Calculated properties

Formula & Space group & Theory & Result \\
\hline
Nb14WPd & Cmmm & DFT-r2SCAN & K0 186 GPa \\
Pd5SnSe & P4/mmm & DFT-r2SCAN & density of states at the Fermi level 0.67 per eV per atom \\
Li2As & P-62c & DFT-r2SCAN & reflectivity at 450 nm 37 %; reflectivity at 550 nm 30 %; reflectivity at 633 nm 26 %; reflectivity at 650 nm 25 % \\
laurite (ruthenium(IV) sulfide) & - & r²SCAN+SOC & spin splitting ΔEVB 0.00 meV; spin-splitting coefficient αVB 0.00 eV Å; conduction-band spin splitting Δc 0.00 meV; spin-splitting coefficient α for conduction electrons 0.00 eV Å \\
GdPuBr6 & C2 & r²SCAN+rVV10 shifted to the HSE06 gap & refractive index in the long-wavelength limit 1.79; ε_inf 3.19; n at 589 nm 1.82; optical birefringence (λ → ∞) 0.044; birefringence at a wavelength of 589 nm 0.049; reciprocal dispersive power 38 \\
K2BaCdAs2 & Pmc21 & r²SCAN+rVV10 shifted to the HSE06 gap & refractive index in the long-wavelength limit 2.96; ε_inf 8.78; n at 589 nm 3.49; optical birefringence (λ → ∞) 0.149; birefringence at a wavelength of 589 nm 0.398; absorption threshold for vertical transitions at α = 1 μm⁻¹ 0.91 eV \\
La3GeC & Pmc21 & DFT-r2SCAN & Bader volume averaged over La sites 25.0 Å3; Bader volume averaged over Ge sites 41.8 Å3; Bader volume averaged over C sites 18.0 Å3 \\
Cs3Tl3GeBr8 & R-3m & r²SCAN+SOC & spin splitting ΔEVB 0.00 meV; spin-splitting coefficient αVB 0.00 eV Å; conduction-band spin splitting Δc 0.00 meV; spin-splitting coefficient α for conduction electrons 0.00 eV Å \\